Calculated properties

La3PdGa3Ge2 (space group P-62m) by MS0 → near-Fermi-level density of states (DOS, window half-width ≈ 0.2 eV) 0.391 states/eV per atom
BaPdIn intermetallic (space group P213) by PET-OMat-S (machine-learned potential) → bulk modulus B0 35 GPa
strontium vanadium nitride Sr2VN3 (space group C2/c) by r2SCAN+D3(BJ)-ATM → calculated largest energy gap near the Fermi level 1.883 eV, calculated HOMO-LUMO energy gap ΔEHL 1.883 eV
lanthanum indium germanide La3InGe (space group Fmmm) by PBEsol → near-Fermi-level density of states (DOS, window half-width ≈ 0.2 eV) 0.783 states/eV per atom
Mg3TiNi4 intermetallic (space group P4/mmm), (1 1 0) surface, t_film = 8.4 Å by r2SCAN → E_vac − EF 4.00 eV
ScPtNiGa intermetallic (space group P63mc) by SevenNet-l3i5 (machine-learned potential) → volume 15.9 Å³ per atom
CeScSi (space group I4/mmm), (001) surface, 7.8 Å film by r2SCAN (remark: doubtful) → E_vac − EF 2.35 eV
InBi intermetallic (space group P4/nmm), Ge_In defect, on 1 of 16 sublattice sites by TM → near-Fermi-level density of states (DOS, window half-width ≈ 0.4 eV) 0.354 states/eV per atom
Zr3TaSe7Te (space group Cm), Te_i⁰ defect, 36-atom supercell by r2SCAN → near-Fermi-level density of states (DOS, window half-width ≈ 0.4 eV) 0.263 states/eV per atom
VIr7 (space group Fm-3m), neutral Ir vacancy (next to 12 Ir), 32-atom cell, Ir-rich by HSE06 (remark: doubtful: it includes the strain energy of another functional's geometry) → formation energy 2.34 eV
Sc3RuGa2Al2Zn (space group Amm2) by SG4 → volume 17.2 Å³ per atom
BeCdGe2As4 (space group I-4), Ge_As⁰ defect, 32-atom supercell by r2SCAN+rVV10 → calculated largest energy gap near the Fermi level 0.326 eV, calculated HOMO-LUMO energy gap ΔEHL 0.000 eV
zirconium titanium niobium nitride Zr2TiNbN4 (space group P4mm), (1 1 0) surface, t_film = 6.7 Å by r2SCAN → E_vac − EF 2.35 eV
Ba4AgIn intermetallic (space group P4/mmm), (1 0 1) surface, t_film = 7.9 Å by PBEsol → surface formation energy 0.42 J/m^2
AlSnS2 (space group R-3m), (11-20) surface, 8.6 Å film by HSE06 (remark: doubtful: it includes the strain energy of another functional's geometry) → surface formation energy 0.45 J/m^2
magnesium cobalt nickel carbide MgCoNi2C (space group P4/mmm), V_C⁰ defect, 30-atom supercell by PBEsol → near-Fermi-level density of states (DOS, window half-width ≈ 0.4 eV) 0.590 states/eV per atom
titanium tungsten oxide TiWO5 (space group Cm), (0 1 0) surface, t_film = 9.4 Å by PBEsol → electron affinity (EA) 5.54 eV
LaCu2F6 (space group C2/m) by PBEsol → frequency of the lowest Γ-point optical mode (negative values denote imaginary frequencies) 51.76 cm-1
rubidium iridium oxide Rb4IrO4 (space group C2/m), (0 1 0) surface, t_film = 9.7 Å by HSE03 → ionization potential (IP) 3.79 eV
BiSb3S2Te4 (space group Pm), two-dimensional crystal, 2 monolayers by r2SCAN+D3(BJ) (remark: doubtful) → ionization potential (IP) 4.91 eV
AuSb2F12 (space group P-1) by rev-vdW-DF2 → volume 14.7 Å³ per atom
zirconium tantalum nitride Zr3TaN4 (space group R-3m) by r2SCAN → lattice parameter a 3.208 Å, unit-cell parameter c 31.38 Å
Mo2GaC MAX phase(10-10) slab, t_film = 13.1 Å by LDA → near-Fermi-level density of states (DOS, window half-width ≈ 0.2 eV) 0.793 states/eV per atom
sodium carbide NaC (space group Immm) by HSE06 → calculated largest energy gap near the Fermi level 4.784 eV, calculated HOMO-LUMO energy gap ΔEHL 4.784 eV
NiCuIn4 intermetallic (space group P4/mmm), (1 0 1) surface, t_film = 3.6 Å by PBEsol (remark: doubtful) → E_vac − EF 4.10 eV
CaMn2NAs (space group Cmcm), neutral Mn-on-Ca antisite, 30-atom cell by r2SCAN+rVV10 → total magnetization of the cell 5 Bohr magnetons, largest atomic spin magnetic moment 4.099 Bohr magnetons
titanium vanadium sulfide TiVS2 (space group P-31m) by vdW-DF2 → formation energy from the elements -1.11 eV atom⁻¹
Y3PTe2(10-10) slab (space group P-3m1), t_film = 7.1 Å by HSE06 → calculated E_gap 0.00 eV
ordered Ge0.5Si0.5O2(0 0 1) slab (space group P-421m), t_film = 5.6 Å by r2SCAN → electron affinity (EA) 4.73 eV
La2Cd3Ga2 intermetallic (space group C2/m) by PBEsol → calculated E_gap 0.00 eV
Sc4CoPd2Zn (space group R-3m), (10-10) surface, 4.0 Å film by HSE06 → E_vac − EF 3.02 eV
thallium copper hafnium selenide TlCuHfSe3 (space group Cmcm), Mg_Cu defect, on 1 of 6 sublattice sites by MACE-MPA-0 (machine-learned potential) → energy of substitution -1.26 eV